[HSE] α-Ge, substitutional O impurity (remark: an unsure finite-size correction; spin-orbit coupling matters here, and is left out; a less sure level; this method missed its lab check): acceptor ionization energy (0/-) = 0.25 eV, (0/-) acceptor level below the conduction band = 0.51 eV [measured: Ge (Fd-3m): defect level above the valence band = 0.3 eV (for O, acceptor (0/-), substitutional)]